First-principles data

Within r2SCAN+rVV10, BiScS₃ [Pnma, #62] is found to have a net magnetic moment μ of 0.0 μB/atom.